ScSn3 (P63/mmc), (0001) surface, 11.3 Å film / DFT-LDA / electron work function: 4.23 eV
(100) B27 titanium monosilicide surface, 12.9 Å thick film / GGA-PBE / electron work function: 2.91 eV
SnSi3C4 (P3m1), (11-20) surface, 4.8 Å film / GGA-PBEsol / electron work function: 5.00 eV
titanium chromium carbide TiCrC2 (R-3m, rhombohedral), (11-20) face, 7.3 Å thick film / r2SCAN+rVV10 / electron work function: 4.44 eV